Calculated properties

AcCsTe2 (space group P6_3/mmc) by SevenNet-l3i5 (machine-learned potential) → single-crystal elastic constant C44 8.54 GPa, Voigt-Reuss-Hill Poisson ratio ν_VRH 0.327, longitudinal sound velocity v_l (polycrystalline) 2.343 km s⁻¹, transverse elastic wave velocity in the polycrystal 1.188 km s⁻¹, Debye temperature Θ_D from the average sound velocity 110.0 K
Cl4Cu2Mn (space group I-4) by PET-OMat-S (machine-learned potential) → single-crystal elastic constant C44 11.66 GPa, Voigt-Reuss-Hill Poisson ratio ν_VRH 0.322, longitudinal sound velocity v_l (polycrystalline) 3.083 km s⁻¹, transverse elastic wave velocity in the polycrystal 1.580 km s⁻¹, Debye temperature Θ_D from the average sound velocity 185.6 K
BGaV2 (space group P6_3/mmc) by MACE-MPA-0 (machine-learned potential) → single-crystal elastic constant C44 114.7 GPa, Voigt-Reuss-Hill Poisson ratio ν_VRH 0.291, longitudinal sound velocity v_l (polycrystalline) 6.705 km s⁻¹, transverse elastic wave velocity in the polycrystal 3.639 km s⁻¹, Debye temperature Θ_D from the average sound velocity 519.6 K
PtMn8 (space group I4/mmm) by PET-OMat-S (machine-learned potential) → single-crystal elastic constant C44 112.3 GPa, Voigt-Reuss-Hill Poisson ratio ν_VRH 0.181, longitudinal sound velocity v_l (polycrystalline) 4.562 km s⁻¹, transverse elastic wave velocity in the polycrystal 2.846 km s⁻¹, Debye temperature Θ_D from the average sound velocity 402.6 K
CdMgSe4Zn2 (space group I-42m) by MACE-MPA-0 (machine-learned potential) → single-crystal elastic constant C44 27.50 GPa, Voigt-Reuss-Hill Poisson ratio ν_VRH 0.325, longitudinal sound velocity v_l (polycrystalline) 3.985 km s⁻¹, transverse elastic wave velocity in the polycrystal 2.030 km s⁻¹, Debye temperature Θ_D from the average sound velocity 228.4 K
FeTe6Ti3 (space group R-3) by PET-OMat-S (machine-learned potential) → single-crystal elastic constant C44 43.89 GPa, Voigt-Reuss-Hill Poisson ratio ν_VRH 0.210, longitudinal sound velocity v_l (polycrystalline) 3.711 km s⁻¹, transverse elastic wave velocity in the polycrystal 2.249 km s⁻¹, Debye temperature Θ_D from the average sound velocity 255.3 K
BaSrTa2O6 (space group P4/mmm) by MACE-MPA-0 (machine-learned potential) → single-crystal elastic constant C44 51.79 GPa, Voigt-Reuss-Hill Poisson ratio ν_VRH 0.317, longitudinal sound velocity v_l (polycrystalline) 5.680 km s⁻¹, transverse elastic wave velocity in the polycrystal 2.941 km s⁻¹, Debye temperature Θ_D from the average sound velocity 409.1 K
Sc4PdNi3 (space group R-3m) by MACE-MPA-0 (machine-learned potential) → single-crystal elastic constant C44 45.12 GPa, Voigt-Reuss-Hill Poisson ratio ν_VRH 0.326, longitudinal sound velocity v_l (polycrystalline) 5.297 km s⁻¹, transverse elastic wave velocity in the polycrystal 2.693 km s⁻¹, Debye temperature Θ_D from the average sound velocity 352.7 K
Cd6HgS7 (space group R3m) by PET-OMAD-S+D3(BJ) (machine-learned potential) → single-crystal elastic constant C44 13.12 GPa, Voigt-Reuss-Hill Poisson ratio ν_VRH 0.392, longitudinal sound velocity v_l (polycrystalline) 3.963 km s⁻¹, transverse elastic wave velocity in the polycrystal 1.672 km s⁻¹, Debye temperature Θ_D from the average sound velocity 194.8 K
NbRu2Ti3 (space group P4/mmm) by PET-OMat-S (machine-learned potential) → single-crystal elastic constant C44 74.78 GPa, Voigt-Reuss-Hill Poisson ratio ν_VRH 0.313, longitudinal sound velocity v_l (polycrystalline) 5.924 km s⁻¹, transverse elastic wave velocity in the polycrystal 3.091 km s⁻¹, Debye temperature Θ_D from the average sound velocity 411.9 K
C4MoTa3 (space group I4/mmm) by PET-MAD-S 1.6 (machine-learned potential) → single-crystal elastic constant C44 76.78 GPa, Voigt-Reuss-Hill Poisson ratio ν_VRH 0.293, longitudinal sound velocity v_l (polycrystalline) 5.906 km s⁻¹, transverse elastic wave velocity in the polycrystal 3.197 km s⁻¹, Debye temperature Θ_D from the average sound velocity 479.1 K
CrN3Nb2 (space group I4/mmm) by PET-OMat-S (machine-learned potential) → single-crystal elastic constant C44 69.43 GPa, Voigt-Reuss-Hill Poisson ratio ν_VRH 0.320, longitudinal sound velocity v_l (polycrystalline) 7.507 km s⁻¹, transverse elastic wave velocity in the polycrystal 3.860 km s⁻¹, Debye temperature Θ_D from the average sound velocity 588.5 K
BiGd4O4Sb (space group P4/mmm) by MACE-MPA-0 (machine-learned potential) → single-crystal elastic constant C44 26.92 GPa, Voigt-Reuss-Hill Poisson ratio ν_VRH 0.305, longitudinal sound velocity v_l (polycrystalline) 3.783 km s⁻¹, transverse elastic wave velocity in the polycrystal 2.003 km s⁻¹, Debye temperature Θ_D from the average sound velocity 242.4 K
Hf3Sn2O10 (space group R-3m) by PET-OMat-S (machine-learned potential) → single-crystal elastic constant C44 156.8 GPa, Voigt-Reuss-Hill Poisson ratio ν_VRH 0.322, longitudinal sound velocity v_l (polycrystalline) 6.034 km s⁻¹, transverse elastic wave velocity in the polycrystal 3.089 km s⁻¹, Debye temperature Θ_D from the average sound velocity 461.9 K
AuIn3Sb2Te2 (space group P-4m2) by GGA-PBEsol → single-crystal elastic constant C44 22.99 GPa, Voigt-Reuss-Hill Poisson ratio ν_VRH 0.334, longitudinal sound velocity v_l (polycrystalline) 3.279 km s⁻¹, transverse elastic wave velocity in the polycrystal 1.637 km s⁻¹, Debye temperature Θ_D from the average sound velocity 169.3 K
Co3CuTaW (space group R3m) by MACE-MPA-0 (machine-learned potential) → single-crystal elastic constant C44 73.72 GPa, Voigt-Reuss-Hill Poisson ratio ν_VRH 0.351, longitudinal sound velocity v_l (polycrystalline) 4.998 km s⁻¹, transverse elastic wave velocity in the polycrystal 2.398 km s⁻¹, Debye temperature Θ_D from the average sound velocity 345.1 K
Mg2NiO3 (space group P-3m1) by rigid-ion Morse (force field) → single-crystal elastic constant C44 103.4 GPa, Voigt-Reuss-Hill Poisson ratio ν_VRH 0.250, longitudinal sound velocity v_l (polycrystalline) 8.333 km s⁻¹, transverse elastic wave velocity in the polycrystal 4.809 km s⁻¹, Debye temperature Θ_D from the average sound velocity 752.9 K
Sc2RuAu (space group Fm-3m) by optB86b-vdW → single-crystal elastic constant C44 54.69 GPa, Voigt-Reuss-Hill Poisson ratio ν_VRH 0.384, longitudinal sound velocity v_l (polycrystalline) 4.444 km s⁻¹, transverse elastic wave velocity in the polycrystal 1.928 km s⁻¹, Debye temperature Θ_D from the average sound velocity 249.5 K
CoNb2Zn (space group P4/mmm) by PET-OMat-S (machine-learned potential) → single-crystal elastic constant C44 92.38 GPa, Voigt-Reuss-Hill Poisson ratio ν_VRH 0.369, longitudinal sound velocity v_l (polycrystalline) 4.841 km s⁻¹, transverse elastic wave velocity in the polycrystal 2.202 km s⁻¹, Debye temperature Θ_D from the average sound velocity 297.9 K
Ga3InNi4 (space group R-3m) by MACE-MPA-0 (machine-learned potential) → single-crystal elastic constant C44 27.05 GPa, Voigt-Reuss-Hill Poisson ratio ν_VRH 0.402, longitudinal sound velocity v_l (polycrystalline) 4.306 km s⁻¹, transverse elastic wave velocity in the polycrystal 1.741 km s⁻¹, Debye temperature Θ_D from the average sound velocity 247.5 K
GaIn2N3Ni9 (space group P-3m1) by PET-OMat-S (machine-learned potential) → single-crystal elastic constant C44 67.76 GPa, Voigt-Reuss-Hill Poisson ratio ν_VRH 0.359, longitudinal sound velocity v_l (polycrystalline) 5.444 km s⁻¹, transverse elastic wave velocity in the polycrystal 2.556 km s⁻¹, Debye temperature Θ_D from the average sound velocity 381.9 K
C2GaMo4Si (space group P-6m2) by PET-MAD-S 1.6 (machine-learned potential) → single-crystal elastic constant C44 112.2 GPa, Voigt-Reuss-Hill Poisson ratio ν_VRH 0.321, longitudinal sound velocity v_l (polycrystalline) 6.045 km s⁻¹, transverse elastic wave velocity in the polycrystal 3.105 km s⁻¹, Debye temperature Θ_D from the average sound velocity 439.5 K
Al3As4In3P2 (space group P3m1) by SevenNet-l3i5 (machine-learned potential) → single-crystal elastic constant C44 24.71 GPa, Voigt-Reuss-Hill Poisson ratio ν_VRH 0.286, H_V (empirical estimate) 4.407 GPa, longitudinal sound velocity v_l (polycrystalline) 4.772 km s⁻¹, transverse elastic wave velocity in the polycrystal 2.613 km s⁻¹, Debye temperature Θ_D from the average sound velocity 294.8 K
rock-salt InAs (space group Fm-3m), on the lattice of InP by DFT-LDA → single-crystal elastic constant C44 20.92 GPa, Voigt-Reuss-Hill Poisson ratio ν_VRH 0.344, longitudinal sound velocity v_l (polycrystalline) 4.752 km s⁻¹, transverse elastic wave velocity in the polycrystal 2.316 km s⁻¹, Debye temperature Θ_D from the average sound velocity 285.4 K [observed: unstrained InAs (F-43m): Poisson's ratio 0.3, longitudinal speed of sound 4.35 km/s, transverse speed of sound 2.35 km/s, Debye temperature 249 K (bulk value)]
Cu5Ni2 (space group R-3m) by EAM (force field) → single-crystal elastic constant C44 50.56 GPa, Voigt-Reuss-Hill Poisson ratio ν_VRH 0.310, longitudinal sound velocity v_l (polycrystalline) 4.963 km s⁻¹, transverse elastic wave velocity in the polycrystal 2.604 km s⁻¹, Debye temperature Θ_D from the average sound velocity 383.6 K
hexagonal B2Ta by PET-OMat-S (machine-learned potential) → single-crystal elastic constant C44 223.7 GPa, Voigt-Reuss-Hill Poisson ratio ν_VRH 0.221, longitudinal sound velocity v_l (polycrystalline) 6.781 km s⁻¹, transverse elastic wave velocity in the polycrystal 4.058 km s⁻¹, Debye temperature Θ_D from the average sound velocity 637.7 K [observed: Debye temperature 545 K]
C5HfMo2Si2 (space group P3m1) by PET-OMAD-S (machine-learned potential) → single-crystal elastic constant C44 72.08 GPa, Voigt-Reuss-Hill Poisson ratio ν_VRH 0.320, longitudinal sound velocity v_l (polycrystalline) 6.790 km s⁻¹, transverse elastic wave velocity in the polycrystal 3.491 km s⁻¹, Debye temperature Θ_D from the average sound velocity 503.3 K
FeGa5Ni4 (space group P4/mmm) by PET-OMat-S (machine-learned potential) → single-crystal elastic constant C44 82.40 GPa, Voigt-Reuss-Hill Poisson ratio ν_VRH 0.355, longitudinal sound velocity v_l (polycrystalline) 5.054 km s⁻¹, transverse elastic wave velocity in the polycrystal 2.396 km s⁻¹, Debye temperature Θ_D from the average sound velocity 347.8 K
Bi2LiO6Ru (space group R3) by SevenNet-l3i5 (machine-learned potential) (remark: not the ground state) → single-crystal elastic constant C44 28.85 GPa, Voigt-Reuss-Hill Poisson ratio ν_VRH 0.243, longitudinal sound velocity v_l (polycrystalline) 3.380 km s⁻¹, transverse elastic wave velocity in the polycrystal 1.970 km s⁻¹, Debye temperature Θ_D from the average sound velocity 275.5 K
H6InLa (space group R-3m) by MACE-MPA-0 (machine-learned potential) (remark: doubtful: the cell is unstable against strain in DFT) → single-crystal elastic constant C44 21.09 GPa, Voigt-Reuss-Hill Poisson ratio ν_VRH 0.291, longitudinal sound velocity v_l (polycrystalline) 4.325 km s⁻¹, transverse elastic wave velocity in the polycrystal 2.350 km s⁻¹, Debye temperature Θ_D from the average sound velocity 354.1 K
PtSi (space group P6_3/mmc) by PET-OMat-S (machine-learned potential) → single-crystal elastic constant C44 59.11 GPa, Voigt-Reuss-Hill Poisson ratio ν_VRH 0.349, longitudinal sound velocity v_l (polycrystalline) 4.622 km s⁻¹, transverse elastic wave velocity in the polycrystal 2.224 km s⁻¹, Debye temperature Θ_D from the average sound velocity 294.9 K
Cl6CsGeSb (space group P312), with the lattice vectors of CsGeSbBr6 by GGA-PBEsol (remark: doubtful: it relaxed to a cell whose proportions differ from the given one's by over 8%) → single-crystal elastic constant C44 3.24 GPa, Voigt-Reuss-Hill Poisson ratio ν_VRH 0.302, longitudinal sound velocity v_l (polycrystalline) 2.089 km s⁻¹, transverse elastic wave velocity in the polycrystal 1.113 km s⁻¹, Debye temperature Θ_D from the average sound velocity 109.5 K